- amorphous HfO₂ with 6.7 OH/nm², reaction O-H* + Hf(MeCp)2Me2 → O-Hf(MeCp)Me2* + MeCpH (Hf(MeCp)2Me2 = dimethylbis(methylcyclopentadienyl)hafnium), lateral cell area 1.19 nm², under 10 Pa of gas: transition-state theory on rev-vdW-DF2//r2SCAN+rVV10 (remark: this method missed its lab check on sticking probabilities; a lower path may exist; crowded by its periodic images; one patch of a glass that a learned potential made; with estimated vibrations) log10 k_fwd (k_fwd in s⁻¹, adsorbed reactant) at 250 °C -0.1
- dried amorphous SiO2, with strained, exposed Si and 1.4 free OH per nm², reaction O-H* + Ge2H6 → O-GeH2(GeH3)* + H2, 1.45 nm² cell, gas at 10 Pa: transition-state theory on HSE06-D3(BJ)//r2SCAN+rVV10 (remark: r2SCAN+rVV10 missed its lab check on sticking probabilities; one patch of a glass that a learned potential made; the slab has a lower form; with estimated vibrations) log10 k_fwd (k_fwd in s⁻¹, adsorbed reactant) at 250 °C -8.2
- amorphous Al₂O₃ with 7.2 OH/nm², reaction O-[C3H9Si]* + GaMe3 → O-GaMe2* + [C3H9Si]Me (GaMe3 = trimethylgallium) at a full inhibitor layer of (dimethylamino)trimethylsilane (bound by SiMe3(NMe2) + H* → SiC3H9* + C2H7N; 2.7 per nm²), lateral cell area 1.11 nm², under 10 Pa of gas: transition-state theory on HSE06-D3(BJ)//r2SCAN+rVV10 (remark: not checked against measurements; one patch of a glass that a learned potential made; the slab has a lower form; with estimated vibrations) log10 k_fwd (k_fwd in s⁻¹, adsorbed reactant) at 250 °C -8.2
- amorphous Si3N4 with 4.3 NH2 and 4.3 NH per nm², reaction Ru(tmm)(CO)3 → Ru(tmm)(CO)2* + CO (Ru(tmm)(CO)3 = tricarbonyl(trimethylenemethane)ruthenium) at a full inhibitor layer of 2,2,6,6-tetramethyl-3,5-heptanedione (enol) (bound by Hthd + NH2* → C11H19O2* + NH3; 1.7 per nm²), 1.16 nm² cell, gas at 10 Pa: transition-state theory on ωB97M-V//r2SCAN+rVV10 (remark: not checked against measurements; from a constrained structure, not a true saddle; its edge-sharing tetrahedra may be unusually reactive; one patch of a glass that a learned potential made; the slab has a lower form; with estimated vibrations) log10 k_fwd (k_fwd in s⁻¹, adsorbed reactant) at 250 °C -32.9
- pristine W(110), reaction [S]* + Mo(MeCp)(CO)2(NO) → [S]Mo(MeCp)(CO)(NO)* + CO (Mo(MeCp)(CO)2(NO) = dicarbonyl(methylcyclopentadienyl)(nitrosyl)molybdenum) at a full inhibitor layer of butanethiol (bound by BuSH → C4H9* + S* + ½ H2; 2.7 per nm²), lateral cell area 1.48 nm², under 10 Pa of gas: transition-state theory on optB88-vdW//r2SCAN+rVV10 (remark: not checked against measurements; with estimated vibrations) log10 k_fwd (k_fwd in s⁻¹, adsorbed reactant) at 250 °C -4.5